First-principles data

formula	symmetry	method	remark	formation energy [eV/atom]
MgHgO2	R-3m	GGA-PBEsol	-	-1.60
NbPtSe6Ti	P3m1	LDA	doubtful: it includes the strain energy of another functional's geometry	-0.77
MgSnF6 (magnesium hexafluorostannate)	R-3	r²SCAN	-	-3.17
CaO4Y2	Cmcm	vdW-DF-cx	-	-3.71
In3GaP3Sb	Pmm2	vdW-DF-C09	doubtful: it includes the strain energy of another functional's geometry	-0.14
BrCl3K2Pd	Amm2	r2SCAN+SOC	-	-1.58
ordered PdIn0.5Al0.5	P4/mmm	RPA@r2SCAN	-	-0.75
AgCl7CsRb	I-4m2	LDA	doubtful: it includes the strain energy of another functional's geometry	-1.15
BCuHgTe4Zn	I-4	GGA-PBEsol	-	-0.04
W3Mn	Cmmm	vdW-DF-cx	-	0.08
BeNaSb	P63/mmc	LDA	-	-0.17
O8Se3Te	Ama2	MACE-MPA-0+D3(BJ) (machine-learned potential)	-	-1.00
BaFLaS2	P4/nmm	vdW-DF-cx	-	-2.96
Cd3SSeTe	Cm	HSE	-	-0.70
Ge3PtS4Se2Te2	P1	BEEF-vdW	-	-0.17
MoSSe3Ti	P3m1	LDA	-	-0.95